Simulation summary

CoNi5Cu4 [P4/mmm, #123]; EAM (force field); elastic constant C44: 107.8 GPa; Poisson's ratio (Hill average): 0.289; longitudinal speed of sound in a polycrystal: 5.296 km/s; transverse speed of sound in a polycrystal: 2.887 km/s; elastic Debye temperature: 427.5 K
Sr2SbBr [R-3m, #166], substitutional selenium on the antimony site (Se_Sb), 1 in every 7 substituted; HSE06; calculated widest gap near the Fermi level: 1.547 eV; calculated gap between filled and empty levels: 0.000 eV
Ca2Ir2GaAl [C2/c, #15]; PBEsol; density of states within about 0.4 eV of the Fermi level: 0.410 states/eV per atom
La2S2Po [P-3m1], Sb substituting for Po, 1 in 6; PBEsol+D3(BJ) (remark: doubtful); net spin moment of the cell: 0.413 μB; largest spin moment on one atom: 0.244 μB